First-principles data

We ran GGA-PBEsol on BeZnCd2Se4 (P-42m, no. 111) (remark: doubtful) and found that its one-third of the trace of the high-frequency dielectric tensor is 7.294 and its n_∞ (orientational average) is 2.701.
When ordered Mg0.5Hg0.5S (Pmc21, no. 26) is calculated with GGA-PBEsol (remark: doubtful), the one-third of the trace of the high-frequency dielectric tensor is 6.253 and the n_∞ (orientational average) is 2.501.
When yttrium pyrosilicate (Y2Si2O7) (P21/m, no. 11) is calculated with GGA-PBEsol, the one-third of the trace of the high-frequency dielectric tensor is 3.343 and the n_∞ (orientational average) is 1.828. Experiment gives Y2Si2O7 (phase not stated) a refractive index of 1.731 (at 589 nm, least principal value).
When SiC2N4 (Pn-3m) (at 1 GPa) is calculated with HLE16, the one-third of the trace of the high-frequency dielectric tensor is 2.332, the n_∞ (orientational average) is 1.527 and the birefringence n_∥ − n_⊥ relative to the optic axis is 0.000.
When half-Heusler ZrNiGe is calculated with GGA-PBEsol (remark: doubtful), the one-third of the trace of the high-frequency dielectric tensor is 20.54, the direction-averaged lattice contribution to the thermal conductivity at 300 K is 19.89 W/m·K, the mean κ_lat of the monoisotopic crystal at T = 300 K is 22.92 W/m·K and the n_∞ (orientational average) is 4.532.
When MgSnP2O8 (C2/m, no. 12) (-1.5% biaxial strain in (100), no Poisson relaxation) is calculated with r2SCAN+D3(BJ), the one-third of the trace of the high-frequency dielectric tensor is 2.899 and the n_∞ (orientational average) is 1.703.
When NaZnBN2 (I-4m2, no. 119) is calculated with r²SCAN, the one-third of the trace of the high-frequency dielectric tensor is 3.621 and the n_∞ (orientational average) is 1.903.
When BaYCuS3 (Cmcm, no. 63) (under +1.12% shear between [001] and [010]) is calculated with GGA-PBEsol (remark: doubtful), the one-third of the trace of the high-frequency dielectric tensor is 7.007 and the n_∞ (orientational average) is 2.647.
We ran HLE16 on SbSAt (P21/m, no. 11) and found that its one-third of the trace of the high-frequency dielectric tensor is 6.994 and its n_∞ (orientational average) is 2.644.
When Ag3PS4 (Pmn21) (+0.5% biaxial strain in the (100) plane) is calculated with GGA-PBEsol (remark: doubtful), the one-third of the trace of the high-frequency dielectric tensor is 7.859 and the n_∞ (orientational average) is 2.803.
When ScNaS2 (R-3m, no. 166) (in the ScCuS2 lattice) is calculated with r2SCAN+D3(BJ), the one-third of the trace of the high-frequency dielectric tensor is 5.108, the n_∞ (orientational average) is 2.260 and the birefringence n_∥ − n_⊥ relative to the optic axis is -0.504.
When Lu2CN2O2 (P-3m1, no. 164) is calculated with LDA, the one-third of the trace of the high-frequency dielectric tensor is 4.247, the n_∞ (orientational average) is 2.061 and the birefringence n_∥ − n_⊥ relative to the optic axis is 0.329.